DFT results

cubic CuBr(110)/tetragonal CuInS2(110) interface
functional: r2SCAN+rVV10
separation work: 0.804 J m⁻²
shortest distance across the interface: 2.17 angstrom
interface dipole: -0.444 eV

tetragonal Pt2Si(101)/eulytine-type Bi4Ge3O12(110) interface
functional: r2SCAN+rVV10
remark: this method failed a lab check: work of separation
separation work: 1.06 J m⁻²

orthorhombic MoGe2(001)/tetragonal InGaSb2(100) [zincblende (110)] interface
functional: r2SCAN+rVV10
shortest distance across the interface: 2.67 angstrom
interface dipole: 0.0246 eV

tetragonal NbP(101) deposited on orthorhombic CaNb2O4(010)
functional: r2SCAN+rVV10 with HSE06 band edges
remark: this method failed a lab check: a barrier's change between two metals on one substrate
electron barrier height: 2.06 eV
hole barrier height: 0.0331 eV